Computed values

We ran r²SCAN on YNiRu₂B in P4/mmm, #123 and found that its imaginary part of the dielectric constant due to interband transitions at 0.5 eV is 19, its imaginary part of the dielectric constant due to interband transitions at 0.75 eV is 29, its imaginary part of the dielectric constant due to interband transitions at 1 eV is 32, its imaginary part of the dielectric constant due to interband transitions at 1.25 eV is 27, its imaginary part of the dielectric constant due to interband transitions at 1.5 eV is 22 and its imaginary part of the dielectric constant due to interband transitions at 2 eV is 21.
We ran r²SCAN on strontium tin oxide in C2/c, #15 and found that its 5s orbital population per Sn atom (occupied states) is 0.7, its band center ε_5s − E_VBM of occupied Sn states is -6.01 eV, its 5p orbital population per Sn atom (occupied states) is 0.9, its band center ε_5p − E_VBM of occupied Sn states is -3.38 eV, its 2p orbital population per O atom (occupied states) is 5.1 and its band center ε_2p − E_VBM of occupied O states is -1.76 eV.
When C₁₃H₁₆O₃ in P2₁, #4 is calculated with HSE06, the calculated bandgap energy is 5.5 eV.
We ran r2SCAN+U on Na2CuO2 in Immm and found that its mean atomic volume is 13 A^3/atom.
We ran r²SCAN on Y₂Nb₃Si₄ in P2₁/c, #14 and found that its R(450 nm) is 46 %, its R(550 nm) is 46 %, its R(633 nm) is 48 % and its R(650 nm) is 48 %.
We ran r2SCAN+rVV10 on K₂Gd₂Sb₂Se₉ in C2/m, #12 and found that its band center ε_5s − E_VBM of occupied Sb states is -8.52 eV, its 5p orbital population per Sb atom (occupied states) is 2.5, its 4p orbital population per Se atom (occupied states) is 4.5 and its band center ε_4p − E_VBM of occupied Se states is -2.44 eV.
When YTaPd6 in P4/mmm is calculated with r²SCAN, the principal EFG component V_zz at the Y site is 0.61 ×10²¹ V/m², the η of the EFG at Y is 0.00, the principal EFG component V_zz at the Ta site is -2.00 ×10²¹ V/m², the η of the EFG at Ta is 0.00, the Ta quadrupolar coupling constant C_Q (absolute value) is 153 MHz and the highest zero-field quadrupole resonance frequency of the Ta nuclei is 32.8 MHz.
We ran r2SCAN+rVV10 on Cs₂KGdAt₆ in Fm-3m, #225 and found that its magnetization is 0.15 T.
We ran r2SCAN+rVV10 shifted to the HSE06 gap on Fr₅HF₄ in I4/m, #87 and found that its static index of refraction (electronic only) is 1.66, its ion-clamped dielectric constant is 2.76, its optical constant n at 589 nm is 1.69, its birefringence in the long-wavelength limit is 0.008, its 589 nm birefringence is 0.011 and its Abbe number (ν_d) is 38.
We ran r²SCAN on MgPd₁₂Ga₃ in P4/mmm, #123 and found that its NN Pd–Ga separation is 2.73 Å, its nearest-neighbour Pd–Pd distance is 2.73 Å and its NN Mg–Pd separation is 2.76 Å.
We ran r2SCAN with spin–orbit coupling on PbAuAsO4 in P2/c and found that its hole-band spin splitting is 0.00 meV, its valence-band linear Rashba/Dresselhaus spin-splitting coefficient is 0.00 eV Å, its CB spin splitting is 0.00 meV and its conduction-band spin-splitting coefficient α is 0.00 eV Å.
We ran r²SCAN on Sr4LaMg5 in P4/mmm and found that its enthalpy of formation is -0.1 eV/atom.
We ran r²SCAN on V₁₂Rh₃Si in Pmmm, #47 and found that its 3d orbital population per V atom (occupied states) is 4.0, its E_F-referenced center of mass of the occupied V 3d partial DOS is -1.82 eV, its 4d orbital population per Rh atom (occupied states) is 8.2, its E_F-referenced center of mass of the occupied Rh 4d partial DOS is -3.78 eV, its 3p orbital population per Si atom (occupied states) is 3.2 and its E_F-referenced center of mass of the occupied Si 3p partial DOS is -3.87 eV.
When NdTeF in P4/nmm, #129 is calculated with HSE06 (remark: 4f levels left out), the calculated bandgap energy is 1.1 eV.
When InNpVCl₆ in P-31c, #163 is calculated with r2SCAN+U, the E above hull is 60 meV/atom and the mass density is 3.65 g/cm^3.
When NbPd₁₄In in P4/mmm, #123 is calculated with r²SCAN, the imaginary part of the dielectric constant due to interband transitions at 0.5 eV is 86, the imaginary part of the dielectric constant due to interband transitions at 0.75 eV is 64, the imaginary part of the dielectric constant due to interband transitions at 1 eV is 47, the imaginary part of the dielectric constant due to interband transitions at 1.25 eV is 45, the imaginary part of the dielectric constant due to interband transitions at 1.5 eV is 46 and the imaginary part of the dielectric constant due to interband transitions at 2 eV is 25.
When SrFe₄O₈ in P-1, #2 is calculated with HSE06, the calculated E_g (direct) is 1.86 eV.
We ran r²SCAN on ZnGa₃ON₃ in P1, #1 and found that its NN Ga–N separation is 1.91 Å, its NN Ga–O separation is 1.93 Å and its NN Zn–N separation is 1.96 Å.
When C10H8N2Se in P-1 is calculated with r2SCAN+rVV10 shifted to the HSE06 gap, the static index of refraction (electronic only) is 1.89, the ion-clamped dielectric constant is 3.59, the optical constant n at 589 nm is 1.96, the birefringence in the long-wavelength limit is 0.383, the 589 nm birefringence is 0.439 and the Abbe number (ν_d) is 18.
We ran r²SCAN on HfTa2Ru in Immm and found that its lightness in the CIE L*a*b* color space is 81, its a* (CIELAB colour) is 1, its b* is 0.00 and its C*_ab is 1.
We ran HSE06 on KSrLaCl₆ in P-31c, #163 and found that its calculated E_g (direct) is 6.63 eV and its calculated band gap including spin-orbit coupling is 6.49 eV.
We ran r²SCAN on lanthanum monosilicide in Cmcm, #63 and found that its magnetization M is 0.1 Bohr magnetons per atom.
We ran r²SCAN on Ti2Pd5Pt5 in C2/m and found that its NN Ti–Pt separation is 2.70 Å, its nearest-neighbour Pt–Pt distance is 2.71 Å, its NN Ti–Pd separation is 2.71 Å and its NN Pd–Pt separation is 2.74 Å.
When Mn₂FeMoO₆ in P1, #1 is calculated with r2SCAN+U, the C44 is 62.8 GPa, the C55 is 55.7 GPa, the C66 is 70.0 GPa, the C14 is -5.8 GPa, the C15 is -17.9 GPa and the C16 is -20.0 GPa.